{"formula": "O6Sb2U", "sg": "C2/m", "case": "two-dimensional structure, 2 layers thick", "xc": "HISS", "ionization energy [eV]": 6.83}
{"formula": "lanthanum titanium trioxide(0 0 1)", "sg": "C2/m", "case": "t_film = 17.5 Å", "xc": "DFT-r2SCAN", "ionization energy [eV]": 2.62}